{"formula": "amorphous InGaZnO4 of low density (5.53 g/cm³)", "case": "Ga atom (bonded to 4 O at 1.81 to 1.88 Å) (the lower in coupling of 2 such), defect-free, quenched sample 8", "xc": "r2SCAN", "remark": "such values missed their lab check; a learned potential made the glass; the sign means little, as η is near 1", "⁷¹Ga C_Q [MHz]": -11.8, "quadrupole asymmetry parameter η": 0.96}
{"formula": "α-cristobalite SiO₂(101) terminated by 4.9 non-geminal single silanol groups per nm²", "case": "reaction B-O-H* + HfCl4 → B-O-HfCl3* + HCl (next cycle's ligand exchange; following O-H* + BCl3 → O-BCl2* + HCl and then O-BCl2* + H2O → O-BCl(OH)* + HCl and then O-BCl(OH)* + H2O → O-B(OH)2* + HCl; the grafted B is bonded to one O of the surface), 1.63 nm² cell", "xc": "RPBE//r²SCAN+rVV10", "remark": "r2SCAN+rVV10 missed its lab check on barriers", "forward reaction barrier from the adsorbed state [eV]": 0.68, "apparent activation energy (TS relative to the separated reactants) [eV]": 0.82, "energy barrier of the reverse surface reaction, from adsorbed products [eV]": 0.31, "Ea,overall incl. desorption (largest energy increase from any state to a later one) [eV]": 0.82}